ordered Hg₀.₅Cd₀.₅S₀.₅Te₀.₅ in No. 156 by DFT-PBEsol → formation energy from the elements -0.31 eV per atom
AgNaTe in No. 67 by MACE-MPA-0 (machine-learned potential) (remark: doubtful: it relaxed to a cell whose proportions differ from the given one's by over 8%) → formation energy from the elements -0.48 eV per atom
Pt₂RbSe₃ in No. 166 by DFT (r2SCAN) → formation energy from the elements -0.76 eV per atom
La₂SrO₄ in No. 227 by DFT (LDA) (remark: doubtful: it includes the strain energy of another functional's geometry) → formation energy from the elements -3.49 eV per atom
LiAgTe in P-6m2 by PET-OMAD-S (machine-learned potential) → formation energy from the elements -0.34 eV per atom
ScInN2 in P4mm by DFT (r2SCAN) → formation energy from the elements -1.02 eV per atom
ZrWMo2 in Fm-3m by MACE-MPA-0 (machine-learned potential) → formation energy from the elements -0.01 eV per atom
MoCuNi2 in I-4m2 by DFT (r2SCAN) → formation energy from the elements 0.15 eV per atom